Calculated properties

crystal; symmetry; case; theory; V/N [Å3/atom]
monoclinic Cd₂ZnTe₃; Cm; -; PBE; 33.9
trigonal ordered In₀.₇₅Ga₀.₂₅Se; P3m1; uniaxial strain ε = +1.5% along [11̄00]; PET-MAD-S 1.6+D3(BJ) (machine-learned potential); 28.4